Calculated properties

## w-AlN, Al-site Ti (Ti_Al), charge -1, spin 1, about C3v symmetry, nucleus: Ti with 4 N at 2.07 to 2.22 Å, part of the defect and with the most spin
DD-PBE0 on HSE06 geometries results
remark: not checked against measurements
⁴⁷Ti quadrupolar coupling constant: 4.12 MHz

## reaction MoH2(EtCp)2* → MoH2(cyclo[C(CH2CH2)CHCHCHCH])(EtCp)* + H* on Mo(110)
harmonic transition-state theory on optB88-vdW//rev-vdW-DF2 results
remark: the same calculation in rev-vdW-DF2 missed its lab check on barriers; an adsorbate's ring lies on the surface, and has nearly left its metal; it probably has a faster way to split
log10 of the forward rate constant in s⁻¹ at 200 °C: 5.5
log10 of the forward rate constant in s⁻¹ at 300 °C: 6.6
log10 of the forward rate constant in s⁻¹ at 400 °C: 7.5
log10 of the site-normalized backward rate constant in s⁻¹ at unit coverages, 300 °C: 2.4

## AlH(CH3)2* dissociation to AlH(CH3)* + CH3* on the Al termination of θ-CuAl2(001) at a precoverage of 9.6 Cl atoms nm⁻², lateral cell area: 1.46 nm²
RPBE//rev-vdW-DF2 results
remark: the surface itself rearranges; the layer rearranges into a higher form than its reference, and a lower one may exist; the layer has a lower arrangement that the search missed; the barrier may be too high, as the path starts above the reactants' lowest state; may include a further rebuilding of the surface
transition-state energy relative to the adsorbed reactant: 1.36 eV

## the aqueous cleavage of the Ge-O bond of Ge(GeH3)3-OGeH3 (a cluster model of germanium's native oxide) by HF2⁻, 3 further explicit waters, etchant at 1 mol/L, associative path
B3LYP-D4/C-PCM results
remark: this method missed its lab check
ΔG(lower → upper point) at T = 25 °C using the barrier-determining pair from ωB97M-V: 70.3 kJ/mol

## thermal ALD of NiSi on Ni/Si-terminated NiSi(111) using the pulse sequence Ni(acac)2/SiH4/H2, doses: 10 Pa for 2 s then 100 Pa for 10 s then 100 Pa for 10 s, with 5 s purges, acac: acetylacetonate
a mean-field microkinetic model on rev-vdW-DF2 (worse than guessing on published processes) results
remark: this model missed its lab check; growth from the precursor alone may be false; the model has no sink for the precursor's carbon, so any that stays limits growth; saturation is unsure, as dense layers rebuild the surface; no growth of NiSi, with solid SiO2 favoured; that may be false, as this functional puts deposition too far uphill
net Ni GPC at 100 °C: 0.00 atoms/nm²
net Si GPC at 100 °C: 0.011 atoms/nm²

## BN in #216, B-site Cr (Cr_B), charge 0, spin 3/2, about C2v symmetry, nucleus: B with 4 N at 1.53 to 1.58 Å, 2.6 Å from the atom with the most spin, mean of 2 alike
HSE results
remark: in a test radical the isotropic part was over 25% off the all-electron value
¹¹B Fermi contact term A_iso: 5.28 MHz
A_dip(¹¹B) (A∥ = A_iso + 2A_dip): 1.34 MHz

## aqueous half-reaction [SbF4(OH)2]⁻ + 2 H⁺ + 2 e⁻ ⇌ [SbF4(H2O)]⁻ + H2O
LC-ωPBE-D3(BJ)/SMD//B3LYP-D4 with no outer waters results
remark: the same calculation in ωB97M-V/SMD missed its lab check; the method's mean absolute error on like measurements is 0.44 V
standard electrode potential vs SHE: 0.40 V

## ordered Hf0.5Zr0.5O2 in #7, Hf-site Ag (Ag_Hf), -1 charge state, polar o-phase, Hf and Zr ordered on alternate (001) planes
r²SCAN results
Bader partial charge q on one hafnium atom lying 3.7 Å from the defect center: 2.65 e

## the reaction CH3NH* → CH3N* + H* on Al-terminated Ni2Al3(10-11)
harmonic transition-state theory on optB88-vdW//rev-vdW-DF2 results
remark: the same calculation in rev-vdW-DF2 missed its lab check on barriers
log10 of the forward rate constant in s⁻¹ at 200 °C: -0.2
log10 of the forward rate constant in s⁻¹ at 300 °C: 2.3
log10 of the forward rate constant in s⁻¹ at 400 °C: 4.0
log10 of the site-normalized backward rate constant in s⁻¹ at unit coverages, 300 °C: -0.3

## monoclinic ZrO2 in #14, Zr-site Tc (Tc_Zr), charge 0, spin 3/2, about C1 symmetry, nucleus: O with 1 Tc at 2.02 Å and 2 Zr at 2.12 to 2.18 Å, 2.02 Å from the atom with the most spin
HSE results
principal component of A(¹⁷O) with the smallest absolute value: -0.37 MHz
intermediate-magnitude principal value of the ¹⁷O hyperfine tensor: -4.81 MHz
¹⁷O HFC principal value Aii (greatest in magnitude): 5.93 MHz
core-polarisation term of the isotropic ¹⁷O HFCC: 2.66 MHz

## amorphous In-Ga oxide (In:Ga = 3:1), H atom (of a hydroxyl; nearest O at 0.974 and 1.92 Å; its O has In at 2.13 Å (which has 6 O), Ga at 2.20 Å (5 O), In at 2.25 Å (6 O)) at interstitial H (charge +1; as a hydroxyl; nearest metals Ga at 2.2 Å, In at 2.6 Å, In at 2.6 Å, In at 2.7 Å and In at 2.7 Å)
r²SCAN results
remark: such values missed their lab check, which had only other elements; a learned potential made the glass
NQCC C_Q for ²H: 0.265 MHz
electric-field-gradient (EFG) asymmetry η: 0.03

## Si0.5Ge0.5(100)-(2 × 1) with singly H-capped dimer atoms and 1.6 × 10¹⁴ cm⁻² of added O, recoil ejection of SiO2 from the surface, kick along the outward normal to the group SiO2 as a whole with ligands that it shared with its neighbours, which has 1 Si-Si, 1 Si-Ge and 2 O-Si bonds to the surface and whose Si lies 2.70 Å below the highest atom, 1.22 nm² cell at 0 K
HSE06 on r2SCAN geometries results
remark: not checked against measurements
ΔE for removal of neutral SiO2 to infinity (all atoms frozen): 11.89 eV